Calculations on LaRh2GaSi (space group P4/nmm) with r2SCAN yield a formation energy from the elements of -1.02 eV per atom.

With r2SCAN+rVV10, we obtain for triclinic K4SnGeSe6 (space group P1) a formation energy from the elements of -1.02 eV per atom.